According to r²SCAN0, RbNaPb2SbAs in Cm has a volume of 33.9 Å³ per atom. At the PET-MAD-S 1.6 (machine-learned potential) level, tetragonal FrLiMgTe₂ in I-4m2 shows a B0 of 19 GPa. At the SG4 level, rhombohedral LuLaO₂ in R-3m shows a density of states within about 0.2 eV of the Fermi energy of 0.230 states/eV per atom. According to HSEsol, the (11-20) face of rhombohedral Cd₃Zn₂S₂Se₃ in R3m (4.1 Å slab) (remark: doubtful: it includes the strain energy of another functional's geometry) has a surface energy σ of 0.30 J m-2. At the PET-OMAD-S (machine-learned potential) level, tetragonal VRuAg₂ in P4/nmm shows a Hill shear modulus of 58.52 GPa, an aggregate Young's modulus Y (VRH) of 154.7 GPa, an elastic stiffness constant C11 of 240.6 GPa, an elastic stiffness constant C12 of 91.88 GPa, an elastic stiffness constant C13 of 116.8 GPa and an elastic stiffness constant C33 of 175.0 GPa. According to DFT (PBEsol), the (0001) face of rhombohedral NbCo₂Ni in R-3m (6.2 Å slab) has a computed band gap of 0.00 eV. According to DFT (PBEsol), Zr5TaGe4 in P4/m has a volume of 18.4 Å³ per atom. According to OFR2, Ta4AlC3 in P63/mmc has a density of states within about 0.4 eV of the Fermi energy of 0.320 states/eV per atom. According to r2SCAN meta-GGA, trigonal In₂AlN₃ in P-3m1 has a cell parameter a of 3.148 Å, a unit cell dimension c of 7.799 Å, a crystal density of 7.409 g/cc, a mean nearest-neighbor separation of 2.203 Å and a shortest interatomic distance of 2.125 Å. According to EAM (force field), the (110) surface of Ti4TaFe5 in P4/mmm (4.2 Å film) has a surface energy σ of 1.92 J m-2. According to r²SCAN+rVV10, Cd at the Mg position in tetragonal ordered MgIn₄.₅Ga₀.₅ in P4/mmm (1 of 4 replaced) has a ΔE_sub of 0.39 eV. According to r2SCAN meta-GGA, a neutral vacancy on the K sublattice in orthorhombic K₂LiAs in Cmcm (pure-element reservoirs, 32-atom supercell) has a ΔEf of 1.62 eV. According to PBEsol+DMFT, monoclinic SbVO₄ in P2₁/c (remark: not the ground state) has a highest long-lived on-site d-electron moment in the paramagnetic (PM) phase of 1.924 μB and an instantaneous d-shell moment (maximum over sites) of 2.149 μB. According to DFT (PBEsol), the (100) surface of Pd2TeSe2S in P21 (18.3 Å film) has a density of states within about 0.2 eV of the Fermi energy of 0.373 states/eV per atom. According to MS1, Bi at the S position (site 3 of 7) in triclinic ZrSn₃S₇Se in P1 (1 of 14 replaced) has a computed max. energy gap near EF of 0.288 eV and a computed energy gap between occupied and unoccupied states of 0.000 eV. At the DFT (PBEsol) level, the (10-10) face of hexagonal Y₆AlSb₂ in P-62m (14.1 Å slab) shows a surface energy σ of 0.98 J m-2. At the DFT (PBEsol) level, the (010) surface of AgTlS in Pnma (6.5 Å film) shows an ionization potential (IP) of 4.94 eV. At the DFT (PBEsol) level, the (100) surface of Pt3Ni7 in C2/m (12.8 Å film) shows a density of states within about 0.2 eV of the Fermi energy of 1.571 states/eV per atom, a spin polarization near the Fermi level of -66.36 % and a maximum site-projected spin moment of 0.851 μB. At the DFT-LDA level, Mn at the Si position in orthorhombic NiSi in Pmmn (1 of 16 replaced) (remark: doubtful: it includes the strain energy of another functional's geometry) shows a ΔE_sub of 1.43 eV. According to r2SCAN meta-GGA, the (110) face of wolframite-type ScNbO₄ (11.0 Å slab) has a surface energy σ of 1.53 J m-2. At the HSE06 hybrid DFT level, the (100) face of tetragonal Pd₃Ni in I4/mmm (3.8 Å slab) (remark: doubtful: it includes the strain energy of another functional's geometry) shows a surface energy σ of 1.25 J m-2. According to DFT (PBEsol), monoclinic HfLi₂Au₂Hg in Cm (remark: doubtful: the cell and its end members may not have kept one structure) has an alloy formation enthalpy from the C2/m parent compounds HfAu₄Hg and HfLi₄Hg of -221.2 meV/atom. At the OFR2 level, a neutral Se vacancy in Cu3PSe4 in P-43m (32-atom cell, from the pure elements) (remark: doubtful: it includes the strain energy of another functional's geometry) shows a ΔEf of 1.31 eV. According to PET-MAD-S 1.6 (machine-learned potential), tetragonal ordered BeSe₀.₅Te₀.₅ in I-42d has an E_f of -0.68 eV atom⁻¹. According to HSEsol, the (11-20) face of trigonal AgCu₂ in P3₁12 (8.4 Å slab) has a vacuum work function of 4.36 eV. At the DFT (PBEsol) level, tetragonal Ag₂HgGeSe₄ in I-42m shows an E_f of -0.17 eV atom⁻¹. At the r2SCAN meta-GGA level, Al at the Ge position in hexagonal Co₅Ge₃ in P6₃/mcm (1 of 12 replaced) shows a ΔE_sub of -1.12 eV. According to SCAN+rVV10, Au substituting for Pt (site 2 of 3) in V4MoPt5 in P4/mmm (20% Au) has a density of states within about 0.4 eV of the Fermi energy of 0.699 states/eV per atom. At the r²SCAN+D3(BJ) level, orthorhombic Sr₂HgAsSb in Cmc2₁ shows an E_f of -1.03 eV atom⁻¹. According to DFT (PBEsol), a 2D sheet of SnPtS₂Se₂ (remark: doubtful) has an electron affinity (EA) of 4.54 eV. According to PET-OMat-S (machine-learned potential), SrCa3Pd4Cu2Ge6 in Cm has a B0 of 68 GPa. According to r2SCAN meta-GGA, Cd at the Hg position in tetragonal RhHg₂ in P4/mmm (1 of 16 replaced) has a density of states within about 0.4 eV of the Fermi energy of 0.381 states/eV per atom.